DFT results

DFT (r2SCAN) predicts that LuRh6SiP3 in P-6m2 has a ρ of 9.81 g/cm³, an energy relative to the most stable decomposition products of 10 meV/atom, a cohesive energy of the solid of 5.72 eV/atom and a DOS at EF of 0.46 per eV per atom. DFT (PBEsol) predicts that TbMgNi in Cmcm has a cell volume per atom of 20.6 Å³ per atom.